* K2MnAgH6 (Fm-3m): r²SCAN net magnetization 0.4 Bohr magnetons per atom
* ZnMo2O5 (P-1): r²SCAN net magnetization 0.0 Bohr magnetons per atom
* VSi2 (I4/mmm): r²SCAN net magnetization 0.0 Bohr magnetons per atom
* Sc8MnRh7 (Pm-3m): r²SCAN net magnetization 0.2 Bohr magnetons per atom
* SrSnN2 (R-3m): r²SCAN+rVV10 net magnetization 0.0 Bohr magnetons per atom
* FeCoIr2 (I-4m2): r²SCAN (remark: the magnetic order is undecided) net magnetization 1.2 Bohr magnetons per atom
* Ga2TiS5 (P2/c): r²SCAN+rVV10 net magnetization 0.0 Bohr magnetons per atom
* CrAs (P63/mmc): r²SCAN+rVV10 net magnetization 0.0 Bohr magnetons per atom; vs measured: CrAs (zincblende, F-43m): saturation moment per atom 1.5 μB (film, 300 K, epitaxial on GaAs(001), field in plane, SQUID magnetometry)
* AlTiSe3 (C2/m): r²SCAN+rVV10 (remark: the magnetic order is undecided) net magnetization 0.2 Bohr magnetons per atom
* TlAsTe2 (R-3m): r²SCAN+rVV10 net magnetization 0.0 Bohr magnetons per atom
* In3Te4Br (Pna21): r²SCAN+rVV10 net magnetization 0.0 Bohr magnetons per atom
* HfMn7Co16Si8 (Fm-3m): r²SCAN net magnetization 1.2 Bohr magnetons per atom
* AlZrMoS5 (R3m): r²SCAN+rVV10 net magnetization 0.0 Bohr magnetons per atom
* MgTaSbO6 (Cmmm): r²SCAN+rVV10 net magnetization 0.0 Bohr magnetons per atom
* CoRuO3 (Pmn21): r²SCAN+U (remark: the magnetic order is undecided) net magnetization 0.0 Bohr magnetons per atom
* Mn4B3N (P-6m2): r²SCAN net magnetization 0.0 Bohr magnetons per atom